According to HSE06, Ga3InP3As in Amm2 (-1% [001] uniaxial strain) has a longest distance from As to its first shell of neighbours of 2.482 Å and a mean transverse strain of 0.319 %.

According to HSE06, In3AlAs3Sb in Pmm2 has a longest distance from As to its first shell of neighbours of 2.674 Å.

According to r²SCAN+D3(BJ), As4Se5 in P21/m (at 1.5 GPa) has a longest distance from As to its first shell of neighbours of 2.506 Å and a change in volume of -7.287 %.

According to r2SCAN, Al3PAsSb in C222_1 (at a pressure of 3 GPa) has a longest distance from As to its first shell of neighbours of 2.455 Å and a change in volume of -3.751 %.

At the r2SCAN level, In5As3SO2 in Pmm2 (+1.6% [100] uniaxial strain) shows a longest distance from As to its first shell of neighbours of 2.659 Å and a mean transverse strain of -0.516 %.

According to HSE06, GaNaAs in C2/m ((001) biaxial strain, ε = -1%) has a longest distance from As to its first shell of neighbours of 3.049 Å and a strain normal to the (001) plane of 0.944 %.

At the r2SCAN level, MoTaAs2 in Imm2 ((100) biaxial strain, ε = -2%) shows a longest distance from As to its first shell of neighbours of 2.580 Å and a strain normal to the (100) plane of 1.766 %.

According to r2SCAN, Al3Ga2P4As in Imm2 has a longest distance from As to its first shell of neighbours of 2.431 Å.

According to PBEsol, Al2In2PAs3 in C2/m (+2.4% biaxial strain in the (001) plane) has a longest distance from As to its first shell of neighbours of 2.916 Å and a strain normal to the (001) plane of -1.753 %.

According to r2SCAN, CdMgGe2P3As in P1 has a longest distance from As to its first shell of neighbours of 2.646 Å.

According to HSE06, InAl3AsSb3 in Cm (at 3 GPa) has a longest distance from As to its first shell of neighbours of 2.520 Å and a change in volume of -4.699 %.

At the HSE06 level, SnIn2BeAs2P2 in C2 (at a pressure of 3 GPa) shows a longest distance from As to its first shell of neighbours of 2.264 Å and a change in volume of -3.955 %.

At the HSE06 level, Sn2Mg2P3As in C2 ((001) biaxial strain, ε = +0.75%) shows a longest distance from As to its first shell of neighbours of 2.628 Å and a strain normal to the (001) plane of -0.660 %.

According to HSE06, AlIn3P2AsSb in P1 has a longest distance from As to its first shell of neighbours of 2.673 Å.